DFT results

Formula & Space group & Case & experiment & Functional & Result \\
\hline
Co3Ru & P63/mmc & Pd substituting for Ru, 1 in 6 & - & PBEsol & a-axis length 5.028 Å; lattice parameter c 4.010 Å; ⟨d⟩ from the doped site to its 12 NNs 2.526 Å; change in cell volume per atom 0.868 % \\
W3ReS6Se2 & Cm & - & - & PBE+D3(BJ) & a-axis length 12.44 Å; lattice parameter b 3.166 Å; lattice parameter c 10.95 Å; lattice parameter β (conventional cell) 98.32 degrees \\
rhombohedral Bi$_3$AlO$_6$ & R3, No. 146 & - & - & PBEsol & a-axis length 5.774 Å; lattice parameter c 14.53 Å; ρ$_{calc}$ 8.904 g/cm3; average distance from each atom to its closest neighbor 2.061 Å; Bi–neighbour distance averaged over the 6 closest atoms 2.390 Å \\
θ-Al$_2$Cu & - & - & a = 6.07, c = 4.87 Å (θ), density = 4.35 g/cm³ & PBEsol & a-axis length 5.996 Å; lattice parameter c 4.832 Å; ρ$_{calc}$ 4.492 g/cm3; average distance from each atom to its closest neighbor 2.511 Å; shortest interatomic contact 2.416 Å \\
Sn3Ge3N8 & R3 & - & - & PBEsol & a-axis length 10.06 Å; lattice parameter c 6.248 Å \\
orthorhombic ordered W$_{0.5}$Mo$_{0.5}$Si$_2$ & Cmmm, No. 65 & - & - & PBEsol & a-axis length 4.522 Å; lattice parameter b 7.822 Å; lattice parameter c 4.524 Å \\
Ta4GeC3 & P-43m & - & - & r²SCAN & a-axis length 5.053 Å \\
orthorhombic CoNi$_2$Si$_6$ & Immm, No. 71 & As$_{Si}$ (next to 2 Co and 2 Ni), 1 in 24 & - & PBEsol & a-axis length 3.790 Å; lattice parameter b 5.368 Å; lattice parameter c 11.40 Å; ⟨d⟩ from the doped site to its 4 NNs 2.358 Å; change in cell volume per atom 1.298 % \\
trigonal ordered Ga$_{0.5}$Al$_{0.5}$P & P3m1, No. 156 & - & - & PBE & a-axis length 3.884 Å; lattice parameter c 6.389 Å; ρ$_{calc}$ 3.157 g/cm3; average distance from each atom to its closest neighbor 2.381 Å; Ga–neighbour distance averaged over the 4 closest atoms 2.387 Å \\
cubic Mo$_6$IrPt & Pm$\bar{3}$, No. 200 & Pb$_{Pt}$, 1 in 4 & - & PBE & a-axis length 5.022 Å; ⟨d⟩ from the doped site to its 12 NNs 2.870 Å; change in cell volume per atom 1.320 % \\
HfZrSn2S4Se4 & C2/m & N substituting for S (next to 2 Sn and 1 Zr), 25% N & - & r2SCAN+D3(BJ) & a-axis length 12.01 Å; lattice parameter b 7.175 Å; lattice parameter c 8.491 Å; ⟨d⟩ from the doped site to its 3 NNs 2.101 Å; change in cell volume per atom -5.147 % \\
rhombohedral Al$_2$NP & R$\bar{3}$m, No. 166 & Se$_{P}$, 1 in 7 & - & r²SCAN & a-axis length 3.195 Å; lattice parameter c 16.33 Å; ⟨d⟩ from the doped site to its 6 NNs 2.518 Å; change in cell volume per atom 1.978 % \\